Calculated properties

Task: estimate the DFT (r2SCAN) result for an O atom (bonded to 3 In, 1 Ga and 1 Zn; 3.94 Å from the defect) at an O vacancy (charge +2; the missing O was bonded to 1 In, 1 Ga and 2 Zn; nearest metals Zn at 1.9 Å, Ga at 2.1 Å, Zn at 2.5 Å, In at 3.0 Å and Ga at 3.1 Å) in InGaZnO4 with an amorphous structure (remark: such values missed their lab check; a learned potential made the glass).
Answer: ¹⁷O quadrupolar coupling constant C_Q 2.20 MHz and quadrupolar asymmetry parameter ηQ 0.39